DFT results

Within rev-vdW-DF2, the reaction CH2CH* → C2H2* + H* on Mo/Si-terminated tetragonal MoSi2(110) (remark: this method missed its lab check) is found to have an activation barrier from the adsorbed reactant of 0.29 eV.
Within r2SCAN+rVV10//rev-vdW-DF2, Al(Me-amd)(C2H5)2* → Al(C2H5)2* + Me-amd* on Al/Ni-terminated NiAl(110) (Me-amd: N,N'-dimethylacetamidinate) (remark: the same calculation in rev-vdW-DF2 missed its lab check) is found to have an activation barrier from the adsorbed reactant of 0.32 eV and an energy of the transition state relative to the gas-phase reactant of -1.32 eV.
the acid dissociation [Cu(C2H4NO2)(H2O)] ⇌ [Cu(C2H4NO2)(OH)]⁻ + H⁺ in water (ligand, in any protonation state: glycinate) was studied in ωB97M-V/SMD//B3LYP-D4 with 12 explicit outer waters plus a DLPNO-CCSD(T) correction found without them (remark: the same calculation in ωB97M-V/SMD missed its lab check; the method's mean absolute error on like measurements is 1.9 log units), where its pKa at 25 °C equals 7.7.
Ge1 Lu1 Pd2 (space group Pnma) (r2SCAN-optimized geometry, lattice parameters a > b > c) was studied in LAK, where its product ρλ of resistivity and mean free path (constant mean free path, along a) equals 41.9 ×10⁻¹⁶ Ω m², its product ρλ of resistivity and mean free path (constant mean free path, along b) equals 21.4 ×10⁻¹⁶ Ω m², its product ρλ of resistivity and mean free path (constant mean free path, along c) equals 46.0 ×10⁻¹⁶ Ω m² and its product ρλ of resistivity and mean free path (constant mean free path, from the conductivity's mean over directions) equals 32.5 ×10⁻¹⁶ Ω m².
CH3* → CH2* + H* on Ir(211) was studied in r2SCAN+rVV10//rev-vdW-DF2 (remark: the same calculation in rev-vdW-DF2 missed its lab check), where its activation barrier from the adsorbed reactant equals 0.15 eV.
Within r2SCAN+rVV10, a full inhibitor layer of ethanol (bound by EtOH + OH* → C2H5O* + H2O) on amorphous HfO2 with 6.7 OH per nm² (1.19 nm² cell, 5.9 molecules per nm²) (remark: one patch of a glass that a learned potential made) is found to have a diameter of the widest opening once the most weakly held molecule is removed of 3.3 Å, a fraction of the surface covered by the molecules' van der Waals spheres of 0.85, a diameter of the widest opening of 3.0 Å and a mean height of the molecules' top atoms above the surface of 2.4 Å.
Within RPBE//rev-vdW-DF2, Al(C2H5)Cl2(ads) → Al(C2H5)Cl(ads) + Cl(ads) on IrAl(110) with mixed Al/Ir termination (remark: this method puts whole depositions too far uphill) is found to have a reaction energy (each species adsorbed separately) of 0.07 eV.
The Li_{Al}-Ti_{Al} complex in w-AlN (most stable geometry for each charge state) was studied in HSE06 (remark: not checked against measurements), where its change in formation energy at a hydrostatic volume change of -1.5% (charge -1, Fermi level at the valence band top) equals 97 meV, its change in formation energy at a hydrostatic volume change of +1.5% (charge -1, Fermi level at the valence band top) equals -104 meV, its change in formation energy at -2% biaxial strain in the (001) plane (charge -1, Fermi level at the valence band top) equals 487 meV, its change in formation energy at +2% biaxial strain in the (001) plane (charge -1, Fermi level at the valence band top) equals -572 meV, its change in formation energy at -1% strain under uniaxial stress along [100] in the most favourable orientation (charge -1, Fermi level at the valence band top) equals 89 meV and its change in formation energy at +1% strain under uniaxial stress along [100] in the most favourable orientation (charge -1, Fermi level at the valence band top) equals -113 meV.